Simulation summary

Q: What does PBEsol+DMFT give for the (10-10) face of MnNiSe₂ in #164 (thickness t = 6.3 Å)?
A: The largest lasting moment of a d shell in the paramagnet is 4.218 μB and the largest instantaneous moment of a d shell is 4.293 μB.

Task: estimate the HSE result for the (010) face of Al₅MnRh₆ in #65 (thickness t = 12.6 Å).
Answer: work function 4.7 eV

Q: What does TM give for Sb substituting for Ag in hcp Ag in P63/mmc (5.56% Sb)?
A: The density of states within about 0.4 eV of the Fermi level is 0.290 states/eV per atom.

Q: What does BEEF-vdW give for the (010) surface of Ta5Pd in Cmmm (13.5 Å film)?
A: The computed band gap is 0.0 eV.

Task: estimate the SevenNet-l3i5 (machine-learned potential) result for W incorporated on the Ga sublattice in MAX-phase CGaTi₂ (site fraction 1/8).
Answer: substitution energy 2.4 eV

Task: estimate the r²SCAN result for a neutral Bi-on-Au antisite in Pd3AuBi2Sb6 in R-3 (48-atom cell, from the pure elements).
Answer: formation energy 0.9 eV

Q: What does PBEsol+SOC give for the (110) face of CoMnRuSn in #216 (thickness t = 4.3 Å)?
A: The density of states within about 0.2 eV of the Fermi level is 1.234 states/eV per atom, the largest spin moment on one atom is 2.856 μB and the largest orbital moment on one atom, in size is 0.076 μB.

Q: What does r²SCAN give for Sc substituting for Y (12-fold site) in Y3RuI3 in P21/m (1 in 12)?
A: The lattice constant a is 8.791 Å, the lattice constant b is 4.222 Å, the lattice constant c is 12.30 Å, the mean distance from the doped site to its nearest neighbour is 2.518 Å and the change in volume per atom is -0.269 %.

Q: What does r²SCAN give for the (001) face of AuPd₃Sn in #15 (thickness t = 4.6 Å)?
A: The work function is 5.0 eV.

Q: What does r2SCAN+D3(BJ) give for Mg₆S₅Se in #12?
A: The hole mass (harmonic mean over directions) is 0.510 m_e.

Task: estimate the mBEEF result for TaPd in P4/mmm (remark: doubtful: it includes the strain energy of another functional's geometry).
Answer: formation energy -0.3 eV/atom

Q: What does HSE give for the (001) face of AuCsSe₂Te in #15 (thickness t = 10.9 Å)?
A: The computed band gap is 2.3 eV.

Q: What does GGA-PBEsol give for I₄SeTl₂ in #139?
A: The volume is 39 Å³/atom.

Q: What does GGA-PBEsol give for S incorporated on the Cl sublattice in a sheet of Cl₂MnO₂Sn₂ (site fraction 1/10) (remark: not the ground state)?
A: The net spin moment of the cell is 24 μB and the largest spin moment on one atom is 4.107 μB.

Task: estimate the r2SCAN+D4 result for Ga incorporated on the Cd sublattice in CCdN₂ in #166 (x_Ga = 25%).
Answer: computed widest gap near the Fermi level 1.177 eV and computed gap between filled and empty levels 0.000 eV

Q: What does LDA+U give for a neutral F vacancy in Rb2VMnF6 in Fm-3m (30-atom cell)?
A: The net spin moment of the cell is 5 μB and the largest spin moment on one atom is 4.606 μB.